Relaxed structures from a DFT study of Mg at the Σ3 (111)[1-10] symmetric tilt grain boundary (coherent twin) in fcc Ir

They can include metastable forms and reference structures, such as a clean host or a free molecule. Learned potentials proposed many of the starting structures, and made any amorphous part.

A bicrystal and its third vector (Ir143Mg), relaxed in r2SCAN:
144
Lattice="8.1564 -4.7091 0 8.1564 4.7091 0 0 0 26.6399" pbc="T T T"
Ir 6.117 -3.533 0
Ir 8.837 -3.532 0
Ir 2.041 -1.178 0
Ir 4.758 -1.177 0
Ir 7.477 -1.177 0
Ir 10.197 -1.177 0
Ir 12.916 -1.177 0
Ir 3.401 1.177 0
Ir 6.118 1.177 0
Ir 8.837 1.176 0
Ir 11.556 1.176 0
Ir 7.477 3.531 0
Ir 7.48 -4.316 2.226
Ir 3.4 -1.963 2.23
Ir 6.119 -1.963 2.229
Ir 8.838 -1.965 2.226
Ir 11.556 -1.963 2.229
Ir 2.039 0.393 2.226
Ir 4.76 0.391 2.231
Ir 7.478 0.392 2.23
Ir 10.197 0.392 2.23
Ir 12.915 0.391 2.23
Ir 6.118 2.746 2.23
Ir 8.838 2.746 2.229
Ir 4.759 -2.746 4.435
Ir 7.478 -2.748 4.437
Ir 10.196 -2.748 4.437
Ir 0.681 -0.392 4.437
Ir 3.401 -0.394 4.439
Ir 6.117 -0.394 4.435
Ir 8.837 -0.391 4.438
Ir 11.557 -0.393 4.436
Ir 14.273 -0.394 4.438
Ir 4.759 1.963 4.436
Ir 7.479 1.961 4.436
Ir 10.195 1.961 4.436
Ir 6.12 -3.534 6.656
Ir 8.837 -3.532 6.665
Ir 2.04 -1.176 6.656
Ir 4.762 -1.179 6.667
Ir 7.48 -1.178 6.656
Ir 10.195 -1.179 6.656
Ir 12.913 -1.179 6.667
Ir 3.398 1.176 6.656
Ir 6.119 1.177 6.658
Ir 8.837 1.18 6.667
Ir 11.556 1.177 6.658
Ir 7.478 3.533 6.656
Ir 7.48 -4.316 8.887
Ir 6.109 -1.957 8.869
Ir 8.838 -1.965 8.887
Ir 11.566 -1.957 8.868
Ir 2.04 0.392 8.887
Ir 4.756 0.396 8.885
Ir 7.476 0.387 8.885
Ir 10.2 0.387 8.885
Ir 12.919 0.396 8.885
Ir 6.125 2.746 8.885
Ir 8.837 2.735 8.868
Ir 11.551 2.747 8.885
Ir 4.761 -2.745 11.092
Ir 7.474 -2.745 11.091
Ir 10.2 -2.745 11.091
Ir 3.387 -0.386 11.1
Ir 6.118 -0.396 11.092
Ir 8.837 -0.407 11.1
Ir 11.557 -0.396 11.092
Ir 14.287 -0.386 11.1
Ir 4.756 1.964 11.092
Ir 7.481 1.963 11.092
Ir 10.193 1.963 11.092
Ir 8.837 4.312 11.091
Mg 8.837 -3.533 13.319
Ir 2.051 -1.184 13.32
Ir 4.758 -1.177 13.319
Ir 7.478 -1.165 13.319
Ir 10.197 -1.165 13.319
Ir 12.917 -1.177 13.319
Ir 3.411 1.171 13.32
Ir 6.119 1.177 13.319
Ir 8.837 1.175 13.319
Ir 11.556 1.177 13.319
Ir 14.264 1.171 13.319
Ir 7.468 3.525 13.319
Ir 4.762 -2.746 15.546
Ir 7.474 -2.745 15.549
Ir 10.201 -2.746 15.548
Ir 3.388 -0.386 15.539
Ir 6.118 -0.396 15.546
Ir 8.838 -0.407 15.538
Ir 11.557 -0.396 15.547
Ir 14.288 -0.386 15.538
Ir 4.757 1.963 15.547
Ir 7.481 1.962 15.547
Ir 10.194 1.962 15.547
Ir 8.838 4.311 15.548
Ir 7.479 -4.316 17.753
Ir 6.109 -1.957 17.771
Ir 8.837 -1.964 17.752
Ir 11.565 -1.957 17.771
Ir 2.038 0.393 17.752
Ir 4.756 0.397 17.754
Ir 7.475 0.387 17.754
Ir 10.199 0.387 17.754
Ir 12.918 0.397 17.754
Ir 6.124 2.747 17.754
Ir 8.837 2.736 17.771
Ir 11.55 2.746 17.754
Ir 6.12 -3.533 19.983
Ir 8.837 -3.532 19.974
Ir 2.041 -1.176 19.983
Ir 4.761 -1.179 19.972
Ir 7.479 -1.178 19.983
Ir 10.195 -1.178 19.983
Ir 12.913 -1.179 19.972
Ir 3.398 1.175 19.983
Ir 6.118 1.177 19.982
Ir 8.837 1.18 19.972
Ir 11.556 1.177 19.982
Ir 7.478 3.533 19.983
Ir 4.759 -2.746 22.204
Ir 7.479 -2.748 22.202
Ir 10.196 -2.748 22.202
Ir 0.681 -0.392 22.202
Ir 3.401 -0.394 22.201
Ir 6.118 -0.394 22.204
Ir 8.838 -0.391 22.201
Ir 11.557 -0.394 22.204
Ir 14.273 -0.394 22.201
Ir 4.759 1.963 22.204
Ir 7.479 1.961 22.204
Ir 10.196 1.961 22.204
Ir 7.479 -4.316 24.413
Ir 3.399 -1.962 24.41
Ir 6.118 -1.962 24.411
Ir 8.837 -1.964 24.413
Ir 11.555 -1.962 24.411
Ir 2.038 0.393 24.413
Ir 4.759 0.392 24.409
Ir 7.477 0.393 24.409
Ir 10.196 0.393 24.409
Ir 12.915 0.392 24.409
Ir 6.118 2.746 24.409
Ir 8.837 2.747 24.411

A bicrystal and its third vector (Ir59Mg), relaxed in r2SCAN:
60
Lattice="4.0782 2.3546 0 -5.4376 4.7091 0.0001 0.0001 0.0004 26.6499" pbc="T T T"
Ir 0.679 1.177 0
Ir -3.398 3.532 0
Ir -0.681 3.534 0.001
Ir 2.04 3.532 0
Ir -2.039 5.889 0
Ir -2.038 2.749 2.231
Ir 0.681 2.749 2.231
Ir 3.4 2.749 2.224
Ir -3.397 5.103 2.231
Ir -0.678 5.103 2.231
Ir -0.678 1.963 4.439
Ir 2.04 1.963 4.44
Ir -4.756 4.319 4.439
Ir -2.038 4.317 4.436
Ir 0.68 4.317 4.436
Ir 0.677 1.176 6.674
Ir -3.394 3.53 6.663
Ir -0.679 3.536 6.663
Ir 2.04 3.531 6.653
Ir -2.039 5.888 6.654
Ir 0.686 2.745 8.889
Ir -2.05 2.75 8.873
Ir 3.409 2.752 8.88
Ir -3.396 5.107 8.889
Ir -0.682 5.089 8.872
Ir -0.686 1.966 11.097
Ir 2.058 1.972 11.102
Ir -4.757 4.308 11.097
Ir -2.047 4.326 11.099
Ir 0.684 4.304 11.099
Mg 0.676 1.175 13.325
Ir -3.365 3.514 13.325
Ir 2.028 3.53 13.325
Ir -0.679 3.569 13.326
Ir -2.045 5.878 13.326
Ir 2.058 1.973 15.549
Ir -0.686 1.966 15.554
Ir -4.757 4.309 15.554
Ir -2.047 4.327 15.551
Ir 0.684 4.304 15.551
Ir 0.686 2.746 17.762
Ir -2.05 2.751 17.778
Ir 3.409 2.754 17.771
Ir -3.396 5.108 17.762
Ir -0.682 5.09 17.778
Ir 0.677 1.177 19.976
Ir -3.394 3.531 19.987
Ir -0.678 3.538 19.988
Ir 2.041 3.533 19.997
Ir -2.039 5.889 19.997
Ir -0.677 1.964 22.212
Ir 2.04 1.964 22.21
Ir -4.757 4.32 22.212
Ir -2.039 4.319 22.215
Ir 0.68 4.319 22.215
Ir 0.681 2.75 24.42
Ir 3.4 2.749 24.427
Ir -2.037 2.75 24.42
Ir -3.397 5.104 24.419
Ir -0.678 5.104 24.42

A bicrystal and its third vector (Ir35Mg), relaxed in r2SCAN:
36
Lattice="4.0782 -2.3546 0 4.0782 2.3546 0 0 0 26.651" pbc="T T T"
Ir 2.039 -1.175 0
Ir 4.759 -1.175 0
Ir 3.399 1.179 0
Ir 3.401 -1.959 2.23
Ir 2.037 0.396 2.23
Ir 4.759 0.391 2.23
Ir 0.68 -0.387 4.44
Ir 3.402 -0.393 4.44
Ir 6.114 -0.393 4.44
Ir 2.039 -1.176 6.649
Ir 3.399 1.178 6.649
Ir 4.758 -1.176 6.693
Ir 3.4 -1.96 8.877
Ir 2.037 0.395 8.877
Ir 4.758 0.392 8.877
Ir 3.388 -0.385 11.109
Ir 6.127 -0.385 11.109
Ir 4.758 1.952 11.109
Ir 2.039 -1.175 13.326
Mg 4.758 -1.176 13.325
Ir 3.398 1.179 13.326
Ir 3.389 -0.385 15.542
Ir 6.127 -0.385 15.543
Ir 4.757 1.953 15.543
Ir 3.4 -1.96 17.774
Ir 2.037 0.395 17.774
Ir 4.758 0.392 17.774
Ir 2.039 -1.176 20.003
Ir 4.758 -1.176 19.958
Ir 3.399 1.179 20.003
Ir 0.68 -0.387 22.212
Ir 3.402 -0.393 22.212
Ir 6.114 -0.393 22.212
Ir 3.401 -1.959 24.422
Ir 2.037 0.396 24.421
Ir 4.758 0.392 24.421
